Computed values

Crystal & Case & Functional & Result \\
\hline
La-P co-doped m-Hf₀.₅Zr₀.₅O₂ (P21/c), 3.12 cat% La and 3.12 cat% P & 0 GPa, Hf₁₅Zr₁₅LaPO₆₄ quasirandom supercell, single configuration & r2SCAN+rVV10 & effective coordination number around La 6.6; average first-shell bond length of La 2.353 Å; effective coordination number around Hf 6.6; average first-shell bond length of Hf 2.125 Å; effective coordination number around Zr 6.5; average first-shell bond length of Zr 2.135 Å \\
antipolar o-HfO₂ (Pbca) with 12.5% La cation substitution compensated by 3.12% vacancies on the O sublattice & +2% biaxial strain relative to the polar phase's (001) plane, lowest-energy orientation for this phase, one Hf₂₈La₄O₆₂ SQS cell & r2SCAN+rVV10 & effective coordination number around La 7.0; average first-shell bond length of La 2.434 Å; effective coordination number around Hf 6.5; average first-shell bond length of Hf 2.137 Å; effective coordination number around O 3.2; average first-shell bond length of O 2.148 Å \\
antipolar orthorhombic (Pbca) HfO2 with La on 3.12% of the cation sites and V on 3.12% of the cation sites & stress-free, one quasi-random Hf30LaVO64 cell & r2SCAN+rVV10 & effective coordination number around La 6.8; average first-shell bond length of La 2.367 Å; effective coordination number around Hf 6.8; average first-shell bond length of Hf 2.133 Å; effective coordination number around V 5.0; average first-shell bond length of V 1.907 Å \\
antipolar orthorhombic (Pbca) HfO2 with La on 6.25% of the cation sites and Nb on 6.25% of the cation sites & clamped to the polar phase's (001) plane at 0% biaxial strain, in its own lowest orientation, one quasi-random Hf28La2Nb2O64 cell & r2SCAN+rVV10 & effective coordination number around La 6.9; average first-shell bond length of La 2.369 Å; effective coordination number around Hf 6.8; average first-shell bond length of Hf 2.136 Å; effective coordination number around Nb 6.7; average first-shell bond length of Nb 2.054 Å \\